Simulation summary

With DFT-r2SCAN, we obtain for BeCdGe2As4 (#121) a lowest Γ-point phonon frequency excluding acoustic modes (imaginary reported as negative) of 66.83 1/cm.
Calculations on Cd2Hg2ZnS5 (#119) ((001)-plane biaxial strain: -0.5%) with PET-OMat-S (machine-learned potential) yield a lowest Γ-point phonon frequency excluding acoustic modes (imaginary reported as negative) of 26.90 1/cm.
With DFT-r2SCAN, we obtain for full-Heusler NbFe2Al (#225) ((110)-plane biaxial strain: -2%) a lowest Γ-point phonon frequency excluding acoustic modes (imaginary reported as negative) of 249.8 1/cm.
With r2SCAN+D3(BJ)-ATM, we obtain for BiGaO3 (#8) (under 6 GPa) a lowest Γ-point phonon frequency excluding acoustic modes (imaginary reported as negative) of 63.60 1/cm, a mean electronic dielectric constant ε∞ of 5.344 and a mean long-wavelength refractive index of 2.312.
With rigid-ion Morse (force field), we obtain for Sc2ZnSiO6 (R3) a lowest Γ-point phonon frequency excluding acoustic modes (imaginary reported as negative) of 147.1 1/cm.
Calculations on Al5N2P2Sb (#160) (fixed Ga5N2P2Sb cell) with DFT-r2SCAN yield a lowest Γ-point phonon frequency excluding acoustic modes (imaginary reported as negative) of 53.96 1/cm.
With EAM (force field), we obtain for ZrPdCu4 (#216) a lowest Γ-point phonon frequency excluding acoustic modes (imaginary reported as negative) of 80.19 1/cm.
Calculations on Ta2Cr3Mn (R-3m) (on the lattice of Ta2V3Mn) with DFT-PBEsol yield a lowest Γ-point phonon frequency excluding acoustic modes (imaginary reported as negative) of 124.9 1/cm.
Calculations on Al2AsSb (#160) with DFT (LDA) yield a lowest Γ-point phonon frequency excluding acoustic modes (imaginary reported as negative) of 57.67 1/cm.
With MACE-MPA-0 (machine-learned potential), we obtain for Sb3O4I (#123) a lowest Γ-point phonon frequency excluding acoustic modes (imaginary reported as negative) of -57.35 1/cm.
Calculations on zirconium ditelluride (ZrTe2) (#166) with HSE06+D3(BJ) yield a lowest Γ-point phonon frequency excluding acoustic modes (imaginary reported as negative) of 104.6 1/cm.
Calculations on AsCl2Br (#1) (under 2 GPa) with HSE06+D3 yield a lowest Γ-point phonon frequency excluding acoustic modes (imaginary reported as negative) of 58.55 1/cm.
Calculations on NbRu2Al (#225) ((001)-plane biaxial strain: +1%) with PET-OMat-S (machine-learned potential) yield a lowest Γ-point phonon frequency excluding acoustic modes (imaginary reported as negative) of 189.9 1/cm.
With DFT-PBEsol, we obtain for NiAl7 (#12) a lowest Γ-point phonon frequency excluding acoustic modes (imaginary reported as negative) of 72.94 1/cm, a λep of 0.457 and a conduction-electron mean free path at 300 K of 9.424 nm.
Calculations on Cd4SSeTe2 (#111) (shear strain of +2.25% between the [001] and [100] directions) with DFT-PBEsol yield a lowest Γ-point phonon frequency excluding acoustic modes (imaginary reported as negative) of 37.95 1/cm.
With DFT-PBEsol, we obtain for Ba3Mg3SbAs2H3 (R3) a lowest Γ-point phonon frequency excluding acoustic modes (imaginary reported as negative) of 69.53 1/cm, a mean electronic dielectric constant ε∞ of 8.945, a mean long-wavelength refractive index of 2.991 and an optical birefringence (extraordinary minus ordinary) of -0.123.